Compound; Symmetry; Theory; Calculated excess of the least direct gap over the band gap in TASK [eV]
monoclinic Sc(TeO3)F; P2_1/m, no. 11; TASK; 0.10